Simulation summary

HSE06 hybrid DFT predicts that a molybdenum substitutional on zinc in ordered Mg$_{0.25}$Zn$_{0.75}$Se (No. 215) (ordered alloy) has an emission linewidth at 300 K for hole capture by the 0 charge state of 0.34 eV. DD-RSH-CAM gives a silver substitutional on zirconium in ordered Hf$_{0.5}$Zr$_{0.5}$O$_{2}$ (No. 2) (ordered alloy) an emission linewidth at 300 K for hole capture by the -3 charge state of 0.70 eV.